- tetragonal calcium gold antimonide (Ca8AuSb5) (No. 82): r²SCAN+rVV10 bulk modulus 42 GPa
- cubic Mg3Al intermetallic (No. 221): r2SCAN bulk modulus 48 GPa
- tetragonal copper beryllium tin telluride (Cu2BeSnTe4) (No. 82): r²SCAN+rVV10 bulk modulus 57 GPa
- orthorhombic Ba7SbSe5 (No. 63): r²SCAN+rVV10 bulk modulus 34 GPa
- hexagonal Cu2SbTe (No. 187): r2SCAN bulk modulus 85 GPa
- LaYAu2 (Amm2): r2SCAN bulk modulus 79 GPa
- Ti5Ir3 (P4/mmm): r2SCAN bulk modulus 201 GPa
- tetragonal dysprosium magnesium germanide (Dy2MgGe2) (No. 127): r2SCAN bulk modulus 80 GPa
- tetragonal VCo4Al5 intermetallic (No. 123): r2SCAN bulk modulus 155 GPa
- trigonal Ag2Al7 intermetallic (No. 162): r2SCAN bulk modulus 96 GPa
- tetragonal barium silver zinc germanide (Ba2AgZn3Ge4) (No. 115): r2SCAN bulk modulus 61 GPa
- Sc5MgIr4 (P4/mmm): r2SCAN bulk modulus 105 GPa
- orthorhombic GdFe6Ga6 intermetallic (No. 71): r2SCAN bulk modulus 125 GPa
- SrCo3O6 (C2/m): r²SCAN+U bulk modulus 123 GPa
- NiRhTe4 (P2/m): r²SCAN+rVV10 bulk modulus 56 GPa
- orthorhombic BiSc2SbO8 (No. 65): r2SCAN bulk modulus 179 GPa